Compound	Case	Functional	Remark	Mean energy of the lowest Ti d level in the conduction band (above the valence band edge) [eV]	Bottom of the lowest Ti d level in the conduction band (above the valence band edge) [eV]	Top of the lowest Ti d level in the conduction band (above the valence band edge) [eV]	Filling of the lowest Ti d level in the conduction band [%]	Share on Ti of the lowest Ti d level in the conduction band [%]
P63mc phase of ZnO incorporating 1.2×10²¹ Ti atoms per cm³ in place of 2.78% of its Zn atoms	neutral dopants on a regular lattice, r2SCAN cell of the dopant-free crystal, SOC off	LAK on r²SCAN geometries	not checked against measurements	3.11	3.04	3.13	1	74